Simulation summary

- α-cristobalite SiO2(101) with 4.9 single silanols per nm², etch step (*CH2)SiF2(CH3) + HF(g) + H2O(g) → *CH3 + H2O(g) + SiF3(CH3)(g) (HF breaking the last Si-C back bond, with H2O as the proton's relay), 1.63 nm² cell: rev-vdW-DF2//r²SCAN+rVV10 (remark: r2SCAN+rVV10 missed its lab check on barriers) activation energy Ea, referenced to the adsorbed state 1.97 eV, transition state energy with respect to the separated reactants 0.74 eV, barrier for the reverse step, starting from the adsorbed products 2.80 eV